Simulation summary

With r2SCAN on r2SCAN+rVV10 geometries, we obtain for a Cl atom (in Cl4Ta; bonded to Ta, and to In of the surface; Cl-Ta 2.85 Å, Cl-surface In 2.52 Å) of reacted TaCl5 (split into Cl4Ta (on In and O) and Cl (on In)) on bare bixbyite In2O3(111) (coverage 0.56 per nm²) (remark: other products may be lower) a Cl Bader charge (ground state) of -0.67 e, a q_Bader(Cl) with the core hole (hole charge included) of 0.03 e and a ΔN_Bader of the adsorbate (core-hole state minus ground state, overestimates charge transfer) of 0.27.
Calculations on a Cl atom (bonded to Mo; accepting an H bond from O; one of 4 alike) of intact adsorbed MoCl5 on α-cristobalite SiO2(101) with 4.9 single silanols per nm² (coverage 0.61 per nm²) with r2SCAN on r2SCAN+rVV10 geometries yield a Cl Bader charge (ground state) of -0.45 e, a q_Bader(Cl) with the core hole (hole charge included) of 0.09 e, a ΔN_Bader of the adsorbate (core-hole state minus ground state, overestimates charge transfer) of 0.10 and a range of initial-state Cl 2p3/2 core-level shifts among like atoms (max − min) of 0.44 eV.
With r2SCAN on r2SCAN+rVV10 geometries, we obtain for a Cl atom (bonded to B; accepting an H bond from O; one of 3 alike) of intact adsorbed BCl3 on (101̄0) surface of AlN with one OH group bound to each outermost aluminum atom and one hydrogen atom to each outermost nitrogen atom (1.08 nm⁻² coverage) (remark: the surface is metastable, as it has a lower form; a bond of the surface opens) a Cl Bader charge (ground state) of -0.73 e, a q_Bader(Cl) with the core hole (hole charge included) of 0.02 e, a ΔN_Bader of the adsorbate (core-hole state minus ground state, overestimates charge transfer) of 0.13 and a range of initial-state Cl 2p3/2 core-level shifts among like atoms (max − min) of 0.25 eV.
Calculations on a Cl atom (bonded to 3 Pt of the surface) of reacted HCl (split into Cl (on Pt) and H (on Pt)) on clean Pt(111) (0.94 nm⁻² coverage) with r2SCAN on r2SCAN+rVV10 geometries (remark: other products may be lower) yield a Cl Bader charge (ground state) of -0.30 e, a q_Bader(Cl) with the core hole (hole charge included) of 0.03 e and a ΔN_Bader of the adsorbate (core-hole state minus ground state, overestimates charge transfer) of 0.66.
With r2SCAN on r2SCAN+rVV10 geometries, we obtain for a Cl atom (bonded to Si) of intact adsorbed SiHCl3 on clean Al(111) (0.91 nm⁻² coverage) (remark: partly dissociated, with a bond stretched by over 18%; at best metastable, as a reacted form is lower) a Cl Bader charge (ground state) of -0.75 e.
With DFT (r2SCAN), we obtain for Cl bound to the Ir vacancy in IrO₂ [P4₂/mnm, tetragonal] (Cl coordinated by 4 O) a net Bader charge of chlorine of 0.61 e and a V_Bader(Cl) of 13.3 Å³.
Calculations on the Cl-Sr pair (Cl_O–Sr_Zr) in baddeleyite (ZrO₂) (charge +3, on the O site with 3 Zr at 2.05 to 2.16 Å, atom: Cl with 4 O at 1.71 to 2.11 Å, 3 Zr at 2.55 to 3.11 Å and 1 Sr at 3.09 Å, part of the defect) with DFT (r2SCAN) yield a net Bader charge on Cl in the ground state of 0.78 e.
Calculations on a Cl atom (bonded to 3 Zn of the surface) of reacted TiCl4 (split into Cl3Ti (on F, O and Zn) and Cl (on Zn)) on wurtzite ZnO(101̄0) fluorinated to 11.9 F/nm² (0.75 nm⁻² coverage) with r2SCAN on r2SCAN+rVV10 geometries (remark: the surface is metastable, as it has a lower form; other products may be lower) yield a Cl Bader charge (ground state) of -0.59 e, a q_Bader(Cl) with the core hole (hole charge included) of 0.04 e and a ΔN_Bader of the adsorbate (core-hole state minus ground state, overestimates charge transfer) of 0.29.
With DFT (r2SCAN), we obtain for Cl on N's site at the coherent twin boundary through the cations on (111) in HfN [Fm-3m] a Q_Bader(Cl), site nearest the fault plane of -1.07 e, a distance between chlorine and its closest atom, for Cl on the site nearest the fault plane of 2.476 Å, a Q_Bader(Cl), far from the fault of -0.99 e, a distance between Cl and its closest neighboring atom, far from the fault of 2.522 Å and a V_rel (far from the fault) of 11.6 Å³.
Calculations on a Cl atom (in Cl5Si2; bonded to Si; one of 5 alike) of the adsorbed product of the step Si-H* + Si2Cl6 → Si-Si(SiCl3)Cl2* + HCl (SiCl3 = trichlorosilyl) on H-terminated Si₀.₅Ge₀.₅(100)-(2×1) (one H per dimer atom) (0.82 nm⁻² coverage) with r2SCAN on r2SCAN+rVV10 geometries (remark: one random arrangement of the alloy; the product may have lower forms) yield a Cl Bader charge (ground state) of -0.73 e, a q_Bader(Cl) with the core hole (hole charge included) of 0.02 e, a ΔN_Bader of the adsorbate (core-hole state minus ground state, overestimates charge transfer) of 0.29 and a range of initial-state Cl 2p3/2 core-level shifts among like atoms (max − min) of 0.12 eV.
With r2SCAN on r2SCAN+rVV10 geometries, we obtain for a Cl atom (bonded to Mo) of intact adsorbed MoCl5 on adsorbate-free Si(100) with buckled Si-Si dimers in a p(2×2) arrangement (0.85 nm⁻² coverage) (remark: may be in another magnetic state; at best metastable, as a reacted form is lower) a Cl Bader charge (ground state) of -0.44 e.
With r2SCAN on r2SCAN+rVV10 geometries, we obtain for a Cl atom (bonded to Zr, and to Ta of the surface; one of 4 alike) of intact adsorbed ZrCl4 on bare cubic TaN(100), distorted (coverage 0.65 per nm²) (remark: the thin slab distorts; the surface is metastable, as it has a lower form) a Cl Bader charge (ground state) of -0.69 e, a q_Bader(Cl) with the core hole (hole charge included) of -0.06 e, a ΔN_Bader of the adsorbate (core-hole state minus ground state, overestimates charge transfer) of 0.59 and a range of initial-state Cl 2p3/2 core-level shifts among like atoms (max − min) of 0.16 eV.
Calculations on a Cl atom (in a molecule with no bond to the surface; bonded to 2 F) of intact adsorbed ClF3 on surface-fluorinated (1̄11)-oriented monoclinic HfO₂ (fluorine areal density 18.3 nm⁻²) (0.76 nm⁻² coverage) with r2SCAN on r2SCAN+rVV10 geometries (remark: the surface is metastable, as it has a lower form; partly dissociated, with a bond stretched by over 18%; a bond of the surface opens; less sure, as electrons probably drifted into a level that the hole pulls down; a charge-transfer final state, so the main line may lie higher) yield a q_Bader(Cl) with the core hole (hole charge included) of 1.29 e and a ΔN_Bader of the adsorbate (core-hole state minus ground state, overestimates charge transfer) of 0.52.
With r2SCAN on r2SCAN+rVV10 geometries, we obtain for a Cl atom (bonded to Si of the surface; one of 2 alike) of reacted Si2Cl6 (split into Cl4Si2 (on N and Si) and 2 × Cl (on Si)) on bare β-Si3N4(0001) (coverage 0.67 per nm²) (remark: the surface is metastable, as it has a lower form; other products may be lower) a Cl Bader charge (ground state) of -0.75 e, a q_Bader(Cl) with the core hole (hole charge included) of 0.02 e, a ΔN_Bader of the adsorbate (core-hole state minus ground state, overestimates charge transfer) of 0.20 and a range of initial-state Cl 2p3/2 core-level shifts among like atoms (max − min) of 0.06 eV.
Calculations on a Cl atom (in ClF; bonded to F, and to La of the surface) of reacted ClF3 (split into ClF (on La) and 2 × F (on La)) on bare h-La₂O₃(0001) (0.83 nm⁻² coverage) with r2SCAN on r2SCAN+rVV10 geometries (remark: other products may be lower; a little less sure, as it converged slowly) yield a q_Bader(Cl) with the core hole (hole charge included) of 0.52 e and a ΔN_Bader of the adsorbate (core-hole state minus ground state, overestimates charge transfer) of 0.63.
With r2SCAN on r2SCAN+rVV10 geometries, we obtain for a Cl atom (bonded to Cl) of intact adsorbed Cl2 on F-terminated amorphous Al₂O₃ (7.2 F nm⁻²) (0.90 nm⁻² coverage) (remark: one small patch, and a learned potential made the glass; the surface is metastable, as it has a lower form) a Cl Bader charge (ground state) of 0.11 e.
With r2SCAN on r2SCAN+rVV10 geometries, we obtain for a Cl atom (bonded to 3 W of the surface; one of 2 alike) of reacted SOCl2 (split into S (on W), O (on W) and 2 × Cl (on W)) on clean W(110) (0.88 nm⁻² coverage) (remark: other products may be lower) a Cl Bader charge (ground state) of -0.64 e, a q_Bader(Cl) with the core hole (hole charge included) of -0.13 e and a ΔN_Bader of the adsorbate (core-hole state minus ground state, overestimates charge transfer) of 0.51.
Calculations on one chlorine atom introduced into the amorphous W₂N structure (in one cell, at the highest saddle of the easiest endless path, with nearby atoms W 2.40, W 2.47, W 2.49, N 2.57, W 2.57, N 2.62, N 2.66, W 2.71, W 2.95 Å away) with DFT (r2SCAN) (remark: a learned potential made the glass) yield a Bader effective charge of Cl of -0.73 e, a partial atomic volume Ω_Cl (rough estimate) of 27.2 Å³ and a max. host atom displacement (N moves most) of 1.28 Å.
With r2SCAN on r2SCAN+rVV10 geometries, we obtain for a Cl atom (in Cl3Ti; bonded to Ti) of the adsorbed product of the step TiCl4 → TiCl3* + Cl* on beta-Ga₂O₃ (010) (clean surface) (0.73 nm⁻² coverage) (remark: the surface is metastable, as it has a lower form; the product may have lower forms) a Cl Bader charge (ground state) of -0.50 e, a q_Bader(Cl) with the core hole (hole charge included) of 0.13 e and a ΔN_Bader of the adsorbate (core-hole state minus ground state, overestimates charge transfer) of 0.33.